Calculated properties

When a free pair of neutral manganese and zinc atoms (lowest electronic state found, classical scattering, repulsive part of the potential, Zn projectile on a stationary Mn target, lab-frame energy) is calculated with scalar-relativistic r2SCAN (remark: not checked against measurements), the nuclear stopping cross section at 219 eV is 378 eV Å², the nuclear stopping cross section at 657 eV is 680 eV Å², the nuclear stopping cross section at 2190 eV is 1180 eV Å² and the nuclear stopping cross section at 6570 eV is 1850 eV Å².
When gaseous CoMe(CO)4 (name: tetracarbonyl(methyl)cobalt) is calculated with ωB97M-V//ωB97X-D3(BJ), the proportion of Co 3d character in the vertically ionised molecular orbital is 67 %, the proportion of C 2p character in the vertically ionised molecular orbital is 14 %, the proportion of O 2p character in the vertically ionised molecular orbital is 10 %, the proportion of C 2s character in the vertically ionised molecular orbital is 5 % and the RMS radius of the vertically ionized orbital is 1.4 angstrom.
When the gas-phase dissociative electron attachment e⁻ + HfCl(NMe2)2 → Hf(NMe2)2 + Cl⁻ is calculated with PBE0-D3(BJ)//ωB97X-D3(BJ) (remark: not checked against measurements), the thermochemical threshold at 0 K is 1.79 eV.
We ran r2SCAN+rVV10//rev-vdW-DF2 on CN adsorbed on the Pt (111) facet (remark: the same calculation in rev-vdW-DF2 missed its lab check) and found that its E_form (ref. CH4(g), NH3(g), H2(g)) is 2.73 eV.
When the ligand transfer F* + Hhfac → hfac* + HF, which hands hfac to a top Al atom (originally bonded to 3 O and 3 F) on (0001) surface of fluorinated α-Al2O3, 15.3 F atoms/nm² (1.37 nm² surface cell) is calculated with rev-vdW-DF2//r2SCAN+rVV10 (remark: not checked against measurements), the E_ads of the reactant prior to reaction (more negative = stronger binding) is -0.40 eV and the overall reaction energy for the lowest-energy surface structure found, separated reactants to separated products is 1.76 eV.
We ran r2SCAN on HSE06 geometries on H in an interstitial position (H_i) in monoclinic HfO2 (charge 0, spin 1/2, about C1 symmetry, nucleus: O with 3 Hf at 2.04 to 2.14 Å and 1 H at 2.20 Å, 2.2 Å from the atom with the most spin) (remark: this charge is never the stable one; in a test radical the isotropic part was over 25% off the all-electron value) and found that its isotropic hyperfine interaction with the oxygen-17 nucleus is -22.8 MHz and its axial component of the ¹⁷O hyperfine tensor, (A∥ − A_iso)/2 is -10.8 MHz.
We ran transition-state theory with Eckart tunneling on ωB97M-V//ωB97X-D3(BJ) on the gas-phase reaction MoCp2 + SiH3OH → MoH(OSiH3)Cp2 (second reactant: a molecular model of a lone silanol, in its smallest model; surface modeled: silica) (remark: not checked against measurements; needs a change of spin, so may be far slower) and found that its base-10 logarithm of the high-pressure-limit probability of reaction per collision on the singlet potential energy surface at 100 °C is -11.9, its base-10 logarithm of the high-pressure-limit probability of reaction per collision on the singlet potential energy surface at 200 °C is -10.8, its base-10 logarithm of the high-pressure-limit probability of reaction per collision on the singlet potential energy surface at 300 °C is -10.0 and its base-10 logarithm of the high-pressure-limit probability of reaction per collision on the singlet potential energy surface at 400 °C is -9.4.
We ran r2SCAN with HSE06 band edges + a polaron self-interaction correction on B substituting for Al (B_Al) in YAG (Y3Al5O12) (Wyckoff position 24d, 4-fold coordinated by O, mean distance 1.77 Å, chemical potentials at the lowest formation energy: Δμ(B) = -5.15 eV, Δμ(Al) = -6.62 eV (referenced to the elements)) (remark: not checked against measurements) and found that its defect formation energy of the +1 charge state for EF at the valence band edge is -0.47 eV.
We ran r2SCAN with HSE06 band edges + a hydrogenic model with r2SCAN's band mass on Si substituting for Al (Si_Al) in InAl7N8 (Cm, #8) (alloy with ordered site occupancy, 4b crystallographic site with 4 adjacent nitrogen atoms, 1.89 Å away on average) (remark: the host's gap may be too narrow; this method missed its lab check) and found that its E(+/0) - E_VBM is 4.48 eV and its E_CBM - E(+/0) is 0.05 eV.
When the initial uptake of bis(ethylcyclopentadienyl)ruthenium after the inhibitor (dimethylamino)trimethylsilane (100 Pa; a layer with a one-molecule gap in each cell wherever it stays, which leaves SiOCH with none) on Si(100)-(2×1), with one OH and one H on each dimer, and every OH on the same side of the row versus methylated amorphous SiO2 (a model of SiOCH), with 2.8 Si-CH3 and 1.4 OH per nm² (precursor pressure at the surface 10 Pa) is calculated with transition-state theory on HSE06-D3(BJ)//r2SCAN+rVV10 (no better than guessing on published processes) (remark: r2SCAN+rVV10 missed its lab check on sticking probabilities; first steps on ideal surfaces, not a film's selectivity; one patch of a glass that a learned potential made; the slab may have a lower form; this approach missed its lab check on selectivity; uptake on SiOCH may be too high), the log10 of the uptake rate on hydroxylated Si over that on SiOCH (250 °C) is -15.0 and the log10 of the uptake rate on hydroxylated Si over that on SiOCH (350 °C) is -13.7.
We ran r2SCAN+rVV10//rev-vdW-DF2 on the reaction HCHO* → HCO* + H* on Ru/Si-terminated CsCl-type RuSi(110) (remark: not checked against measurements) and found that its reaction energy relative to isolated adsorbed species, without coadsorbate interactions is 0.09 eV.
We ran PBE0-D3(BJ)//ωB97X-D3(BJ) on the gas-phase dissociative ionization e⁻ + HfF4(NCMe) → HfF3(NCMe)⁺ + F + 2 e⁻ (NCMe: acetonitrile) (remark: not checked against measurements) and found that its thermochemical threshold at 0 K is 12.19 eV.